Simulation summary

Task: estimate the rev-vdW-DF2 result for the reaction Zr(cyclo[C(CH2)CHCHCHCH])* → Zr* + cyclo[C(CH2)CHCHCHCH]* on Si-terminated ZrSi2(021) (axes c < a < b) (remark: a much lower path may exist).
Answer: Zr-C distance in the transition state (breaking bond) 2.87 Å, magnitude of the transition state's imaginary frequency (rigid slab) 80 cm-1, net Bader charge on the adsorbate in the transition state 0.01 e and zero-point correction to the forward barrier -0.08 eV